We ran HSE06+D3 on C6H12Se2 (space group P-1) (at 1.5 GPa) and found that its volume is 9.5 Å³/atom.
When C6H11NO2 (space group P-1) (+0.5% uniaxial strain along [010]) is calculated with rVV10 (remark: doubtful: the cell isn't fully relaxed), the theoretical lowest direct band-gap energy E_dir is 4.730 eV.